Computed values

DSH run on rhombohedral Bi2 Na1 O6 Sc1 [R3], substitutional Sb impurity at the Bi site (site 1 of 2), 1/8 substitution finished: calculated widest gap near the Fermi level = 2.440 eV, calculated gap between filled and empty levels = 2.440 eV
HSE run on ScAlTiO5 [Cmc21], F substituting for O (site 4 of 5), 1 in 30 finished: calculated widest gap near the Fermi level = 3.004 eV, calculated gap between filled and empty levels = 2.088 eV, net spin moment of the cell = 1 μB, largest spin moment on one atom = 0.711 μB
sX-LDA run on AgSe2O5 [P-1], neutral O vacancy (site 5 of 5), 32-atom cell (remark: doubtful: the cells may be in different spin or electronic states, so their differences needn't come from the stated change) finished: calculated widest gap near the Fermi level = 1.172 eV, calculated gap between filled and empty levels = 0.757 eV
HSEsol run on orthorhombic Au1 Ba1 La1 Te3 [Cmcm] finished: calculated widest gap near the Fermi level = 1.434 eV, calculated gap between filled and empty levels = 1.434 eV
r²SCAN-L run on monoclinic Cd1 Mg1 Se3 Zn1 [Cm], neutral Zn-site vacancy, supercell of 36 atoms finished: calculated widest gap near the Fermi level = 1.650 eV, calculated gap between filled and empty levels = 0.000 eV
r²SCAN+D3(BJ)-ATM run on orthorhombic Mg2 O4 Sn1 Zn1 [Pmm2], substitutional Cu impurity at the Zn site, 1/4 substitution finished: calculated widest gap near the Fermi level = 0.931 eV, calculated gap between filled and empty levels = 0.000 eV
HSE run on cubic As1 Ba2 O6 Sc1 [Fm-3m] finished: calculated widest gap near the Fermi level = 4.782 eV, calculated gap between filled and empty levels = 4.782 eV
HSE run on hexagonal BaTiO3 [P63/mmc], S substituting for O (site 1 of 2), 1 in 18 finished: calculated widest gap near the Fermi level = 2.167 eV, calculated gap between filled and empty levels = 2.167 eV [measured: undoped BaTiO3 (tetragonal, P4mm): band gap = 3.3 eV]
LDA run on In3Ga4P6As [Imm2] finished: calculated widest gap near the Fermi level = 0.532 eV, calculated gap between filled and empty levels = 0.532 eV
GGA-PBEsol run on hexagonal Li3Sb finished: calculated widest gap near the Fermi level = 0.390 eV, calculated gap between filled and empty levels = 0.390 eV [measured: band gap = 1.0 eV (hexagonal, n-type photocathode)]
TASK run on monoclinic MgWO4 finished: calculated widest gap near the Fermi level = 4.294 eV, calculated gap between filled and empty levels = 4.294 eV [measured: band gap = 4.06 eV (wolframite, direct, optical absorption)]
HSE run on Sr2AlNbO6 [Fm-3m], Cr substituting for Al, 1 in 4 finished: calculated widest gap near the Fermi level = 3.827 eV, calculated gap between filled and empty levels = 3.827 eV, net spin moment of the cell = 3 μB, largest spin moment on one atom = 2.511 μB
DD-r²SCANH run on triclinic H1 S2 Sb1 [P-1], neutral H-site vacancy, supercell of 32 atoms (remark: doubtful) finished: calculated widest gap near the Fermi level = 0.974 eV
DD-RSH-CAM run on Rb2NiF4 [I4/mmm] (remark: doubtful) finished: calculated widest gap near the Fermi level = 10.43 eV
MN15 run on monoclinic As5 Ga2 In4 P1 [Pm] finished: calculated widest gap near the Fermi level = 1.822 eV, calculated gap between filled and empty levels = 1.822 eV
mBEEF run on Ca2PbI6 [P-31m], neutral H interstitial, 27-atom cell finished: calculated widest gap near the Fermi level = 1.748 eV, calculated gap between filled and empty levels = 1.327 eV
rVV10 run on Cs2In2As2O [C2/m] finished: calculated widest gap near the Fermi level = 0.787 eV, calculated gap between filled and empty levels = 0.787 eV
RS-DDH run on alpha-Ga4GeO8, substitutional Cd impurity at the Ga site (6-fold site), 1/8 substitution finished: calculated widest gap near the Fermi level = 2.547 eV, calculated gap between filled and empty levels = 1.472 eV, net spin moment of the cell = 1 μB, largest spin moment on one atom = 0.286 μB
r²SCAN+D3(BJ) run on BaGa2B2O7 [Cmcm] finished: calculated widest gap near the Fermi level = 4.800 eV, calculated gap between filled and empty levels = 4.800 eV
HSE run on orthorhombic Mn1 S4 Y2 [Cmc2_1] (remark: not the ground state) finished: calculated widest gap near the Fermi level = 1.572 eV, calculated gap between filled and empty levels = 1.572 eV, largest spin moment on one atom = 4.558 μB
HSE run on orthorhombic Ba1 Cu1 Se3 Y1 [Cmcm] finished: calculated widest gap near the Fermi level = 1.834 eV, calculated gap between filled and empty levels = 1.834 eV
AM05 run on LiMoS2 [P-1] finished: calculated widest gap near the Fermi level = 1.006 eV, calculated gap between filled and empty levels = 1.006 eV
HSE run on TiSn3S6Se2 [R-3m] finished: calculated widest gap near the Fermi level = 1.044 eV, calculated gap between filled and empty levels = 1.044 eV
SOGGA run on orthorhombic Au1 Cs2 Sb1 [Cmcm], substitutional As impurity at the Sb site, 1/8 substitution finished: calculated widest gap near the Fermi level = 1.059 eV, calculated gap between filled and empty levels = 1.059 eV